First-principles data

compound, symmetry, method, D_calc [g/cm3], mean nearest-neighbor separation [Å], lattice parameter a [Å], lattice parameter c [Å], average Cu-site bond length (12 nearest neighbors) [Å]
Co₃Cu₂Ni₃, P4̄m2, PBEsol, 9.372, 2.460, 3.491, 6.977, 2.468